Calculated properties

a-GaZnO (Ga:Zn = 1:5), Zn atom (bonded to 4 O; 3.53 Å from the defect) at an O vacancy (charge 0; the missing O was bonded to 1 Ga and 3 Zn; nearest metals Ga at 1.5 Å, Zn at 1.6 Å, Zn at 2.7 Å, Zn at 2.8 Å and Zn at 3.1 Å) by r2SCAN (remark: such values missed their lab check; a learned potential made the glass) -> ⁶⁷Zn quadrupolar coupling constant C_Q 20.8 MHz, electric field gradient asymmetry parameter 0.37